Simulation summary

monoclinic HfO2 (P21/c), Ba on Hf's site next to interstitial H, charge -1 | DFT (r2SCAN) | Bader charge of Hf (one atom 2.9 Å from the defect's centre) 2.64 e | Bader charge of O (one atom 3.1 Å from the defect's centre) -1.28 e | Bader charge of Hf (one atom 3.2 Å from the defect's centre) 2.63 e | Bader charge of O (one atom 3.3 Å from the defect's centre) -1.36 e | Bader charge of O (one atom 3.5 Å from the defect's centre) -1.33 e | Bader charge of O (one atom 3.7 Å from the defect's centre) -1.35 e